| compound | system | theory | shortest bond of H (at its best place at the wall) [Å] | Bader charge of H (at its best place at the wall) [e] | shortest bond of H (in its preferred domain) [Å] | Bader charge of H (in its preferred domain) [e] |
|---|---|---|---|---|---|---|
| H_i⁺ bonded to O at the 180° domain boundary on the (010) plane in polar Pca2₁ HfO₂ | locally Pbca, tetragonal mode reversed, no shift of the polar layers, q = +1, 3-coordinate O site, defect at (0.25, 0.75, 0.25) in the nonpolar parent cell, 53 Å² of wall per defect | r2SCAN+rVV10 | 0.97 | 0.57 | 0.97 | 0.57 |